DFT results

Task: estimate the rev-vdW-DF2 result for Al/Rh-terminated RhAl(110) with adsorbed CH3CH2CH2 (remark: this method missed its lab check).
Answer: ΔE_form (ref. CH4(g) and H2(g)) 1.74 eV

Q: What does RPBE//rev-vdW-DF2 give for SiIOH(ads) on Si-terminated WSi2(112), tetragonal phase (remark: the same calculation in rev-vdW-DF2 missed its lab check)?
A: The E_form using H2O, SiH4, HI and H2 gases as references is -1.50 eV.

Task: estimate the HSE06 (relaxed in HSE06) result for interstitial Cl in amorphous InGaZnO4 of low density (5.53 g/cm³) (at a site where it rests at charge -1 as a chloride ion, with Cl bonded to Ga at 2.45 Å, In at 2.65 Å, In at 2.98 Å, Fermi level at the conduction band minimum, against ½Cl2) (remark: a learned potential made the glass; not checked against measurements; one site in one model).
Answer: formation energy at charge -1 -1.35 eV

Q: What does rev-vdW-DF2 give for the SiH3 adsorbate on Rh(211) (remark: this method missed its lab check; a bond is so stretched that an adsorbate may be little more than its pieces; some starts fell apart, so it may be short-lived)?
A: The ΔE_form (ref. SiH4(g) and H2(g)) is -2.49 eV.

Task: estimate the optB88-vdW//rev-vdW-DF2 result for the SiH2Cl adsorbate on the NiSi(111) slab with mixed Ni–Si termination and a pre-existing adlayer of 1.7 CH2CHCH2 units per nm² (lateral cell area: 1.16 nm²) (remark: the same calculation in rev-vdW-DF2 missed its lab check on clean surfaces).
Answer: energy of formation from SiH4(g), HCl(g) and H2(g) -1.86 eV and adsorption energy difference from the bare surface (positive if weaker) -0.04 eV

Q: What does RPBE//rev-vdW-DF2 give for SiHI adsorbed on Si-terminated ZrSi2(021) (axes c < a < b) (remark: the same calculation in rev-vdW-DF2 missed its lab check)?
A: The energy of formation from SiH4(g), HI(g) and H2(g) is -1.12 eV.

Q: What does optB88-vdW//rev-vdW-DF2 give for CH3NCH adsorbed on Ru(0001) (remark: the same calculation in rev-vdW-DF2 missed its lab check)?
A: The energy of formation from CH4(g), NH3(g) and H2(g) is 1.26 eV.

Q: What does optB88-vdW//rev-vdW-DF2 give for CHC(CH)CH on Si-terminated hexagonal MoSi2(10-11) (remark: the same calculation in rev-vdW-DF2 missed its lab check)?
A: The ΔE_form (ref. CH4(g) and H2(g)) is 3.98 eV.

Task: estimate the DFT-HSE06 result for interstitial H near the interface of Al2O3 on As-terminated In0.5Ga0.5As(001) (1.2 Å into the In0.5Ga0.5As from interface 2, the lower As-terminated (001) face of In0.5Ga0.5As against Al2O3, bonded to 1 As at charge +1, bonded to 1 As at charge -1, Fermi level at the VBM of In0.5Ga0.5As, against H2 molecules) (remark: one site in one model; not checked against measurements).
Answer: formation energy of the defect with charge q = +1 -0.74 eV and formation energy of the defect with charge q = 0 0.32 eV

Task: estimate the r²SCAN+rVV10//rev-vdW-DF2 result for surface-bound SiClF on silicon-terminated Mo5Si3(110) (remark: the same calculation in rev-vdW-DF2 missed its lab check).
Answer: E_form using HF, SiH4, HCl and H2 gases as references -3.11 eV

Q: What does rev-vdW-DF2 give for cyclo[C(CHCH)CHCHCHCH] adsorbed on Ni(111) (remark: this method missed its lab check)?
A: The ΔE_form (ref. CH4(g) and H2(g)) is 6.33 eV.

Q: What does DD-PBE0 give for F interstitial in 1:2:1 (In:Ga:Zn) amorphous In-Ga-Zn oxide (at a site where it rests at charge -1 as a fluoride ion, with F bonded to Ga at 1.91 Å, Fermi level at the conduction band minimum, against ½F2) (remark: a learned potential made the glass; not checked against measurements; one site in one model)?
A: The formation energy at charge -1 is -3.68 eV.

Q: What does RPBE//rev-vdW-DF2 give for Si* on Ir(211) (remark: the same calculation in rev-vdW-DF2 missed its lab check)?
A: The ΔE_form (ref. SiH4(g) and H2(g)) is -2.07 eV.

Task: estimate the rev-vdW-DF2 result for Al(N(CH3)2)3Br/Al3Ta(110) (Al-terminated) (remark: this method missed its lab check).
Answer: ΔE_f (vs. Al(s), HBr(g), CH4(g), NH3(g), H2(g)) 0.70 eV

Q: What does rev-vdW-DF2 give for the CHCHCCHC adsorbate on Co(0001) (remark: this method missed its lab check)?
A: The ΔE_form (ref. CH4(g) and H2(g)) is 5.50 eV.

Q: What does DFT-HSE06 give for nitrogen substituting for oxygen in amorphous indium gallium oxide with In:Ga = 3:1 (O site originally coordinated by Ga (1.91 Å) and three In (2.20, 2.21, 2.33 Å), E_F at the CBM, referenced to ½N2 and ½O2) (remark: a learned potential made the glass; not checked against measurements, and a related check on crystals missed; a single hole may be bound too weakly; one site in one model)?
A: The formation energy at charge 0 is 4.99 eV.

Q: What does optB88-vdW//rev-vdW-DF2 give for CH adsorbed on N-terminated ε-TaN(10-11) (remark: the same calculation in rev-vdW-DF2 missed its lab check)?
A: The ΔE_form (ref. CH4(g) and H2(g)) is 0.18 eV.

Task: estimate the rev-vdW-DF2 result for surface-bound SiIN(CH3)2 on silicon-terminated Mo3Si(110) (remark: this method missed its lab check).
Answer: formation energy, gas references CH4, NH3, SiH4, HI and H2 -0.90 eV

Q: What does optB88-vdW//rev-vdW-DF2 give for the AlH2 adsorbate on Pt(111) (remark: the same calculation in rev-vdW-DF2 missed its lab check; a bond is so stretched that an adsorbate may be little more than its pieces)?
A: The formation energy from bulk Al and gaseous H2 is -2.00 eV.

Q: What does DD-PBE0 give for nitrogen substituting for oxygen in amorphous indium zinc oxide with In:Zn = 2:1 (O site originally coordinated by Zn (2.09 Å) and three In (2.15, 2.17, 2.21 Å), E_F at the CBM, referenced to ½N2 and ½O2) (remark: a learned potential made the glass; not checked against measurements, and a related check on crystals missed; one site in one model)?
A: The formation energy at charge +1 is 4.98 eV and the formation energy at charge -1 is 4.01 eV.

Q: What does r²SCAN+rVV10//rev-vdW-DF2 give for BF2 adsorbed on Mo(111) (remark: the same calculation in rev-vdW-DF2 missed its lab check)?
A: The energy of formation from HF(g), BH3(g) and H2(g) is -3.97 eV.

Q: What does rev-vdW-DF2 give for C adatom on Si-terminated NiSi2(111) (remark: this method missed its lab check)?
A: The ΔE_form (ref. CH4(g) and H2(g)) is 3.18 eV.

Q: What does RPBE//rev-vdW-DF2 give for Al/Ni-terminated NiAl(110) with adsorbed CHOH (remark: the same calculation in rev-vdW-DF2 missed its lab check)?
A: The energy of formation from CH4(g), H2O(g) and H2(g) is 2.69 eV.

Q: What does HISS give for interstitial Cl in amorphous In-Zn oxide (In:Zn = 5:1) (at a site where it rests at charge -1 as a chloride ion, with Cl bonded to Zn at 2.41 Å, Zn at 2.42 Å, In at 2.83 Å, Fermi level at the conduction band minimum, against ½Cl2) (remark: a learned potential made the glass; not checked against measurements; one site in one model)?
A: The formation energy at charge -1 is -1.53 eV.

Task: estimate the DD-PBE0 result for self-trapped holes (a peroxide at charge +2) in amorphous Ga2O3 (on atoms within a few Å of an O site at the top of the valence band, originally bonded to Ga at 1.81 Å, Ga at 1.90 Å, Ga at 1.94 Å, Fermi level at the conduction band minimum, against the perfect film) (remark: a learned potential made the glass; not checked against measurements, and a related check on crystals missed; a single hole may be bound too weakly; one site in one model; includes a lasting rearrangement of the glass).
Answer: formation energy at charge +1 3.34 eV

Q: What does HISS give for interstitial H near the interface of Si4O5N2 on Si(001) (0.4 Å into the Si from interface 2, bonded to 1 Si at charge +1, bonded to 1 Si at charge -1, Fermi level at the VBM of Si, against H2 molecules) (remark: one site in one model; not checked against measurements)?
A: The formation energy of the defect with charge q = +1 is -0.22 eV, the formation energy of the defect with charge q = 0 is 0.92 eV and the formation energy of the defect with charge q = -1 is 2.29 eV.

Task: estimate the optB88-vdW//rev-vdW-DF2 result for adsorbed SiH2OCH(CH3)2 on the Si termination of C49-TiSi2(021) (indexed with a < c < b) (remark: the same calculation in rev-vdW-DF2 missed its lab check).
Answer: E_form using CH4, H2O, SiH4 and H2 gases as references 0.21 eV

Q: What does optB86b-vdW on r²SCAN geometries give for a neutral vacancy on the carbon sublattice (V(C)) in cubic tantalum(IV) carbide [Fm-3m] (chemical potentials bounded by the elemental phases or spontaneous vacancy formation, competing compounds not considered) (remark: not checked against measurements)?
A: The formation energy in the Ta-rich limit is 0.00 eV and the formation energy in the C-rich limit is 0.60 eV.

Task: estimate the HSE06+D3(BJ) result for an O vacancy near the interface of amorphous HfO2 on monolayer WS2 (site with bonds to 4 Hf in the amorphous HfO2 layer, 5.2 Å from interface 1, E_F at the top of the monolayer WS2 valence band, with respect to O2 molecules) (remark: one site in one model; not checked against measurements).
Answer: formation energy of the defect with charge q = +1 4.05 eV and formation energy of the defect with charge q = 0 6.20 eV

Q: What does rev-vdW-DF2 give for Al(CH3)2Cl2 adsorbed on Al-terminated θ-CuAl2(001) (remark: this method missed its lab check; some starts fell apart, so it may be short-lived)?
A: The formation energy (reference phases: Al(s), CH4(g), HCl(g), H2(g)) is -2.82 eV.

Task: estimate the DFT-r2SCAN result for an O vacancy in amorphous In-Ga-Zn oxide (In:Ga:Zn = 4:1:1) (mean over sites, Fermi level at the conduction band minimum, against ½O2) (remark: a learned potential made the glass; not checked against measurements; some of its traps are shallow in r2SCAN, and may ionise in a larger cell).
Answer: formation energy at charge 0 3.65 eV

Q: What does DFT-HSE06 give for interstitial O in amorphous Ga-Zn-O with an Ga/Zn atomic ratio of 5/1 (peroxo site, q = 0 geometry: d(O–Ga) = 1.88 Å, d(O–Zn) = 2.33 Å, d(O′–Ga) = 1.96 Å, d(O′–Zn) = 2.05 Å, E_F = E_C, vs. ½O2) (remark: a learned potential made the glass; not checked against measurements, and a related check on crystals missed; a single hole may be bound too weakly; one site in one model)?
A: The formation energy at charge -1 is 0.60 eV.